{"formula": "pre-abstraction complex for RhH(PF₃)₄ + CH₃ → Rh(PF₃)₄ + CH₄ (gas phase)", "case": "multiplicity: doublet", "xc": "ωB97X-D3(BJ)", "Rh–H distance (bond broken in the reaction) [Å]": 1.59, "Rh–H Mayer BO (bond cleaved in the reaction)": 0.76, "C-H bond distance (bond that forms during the reaction) [Å]": 4.72, "Mayer bond order (MBO) of the C–H bond created during the reaction": 0.00}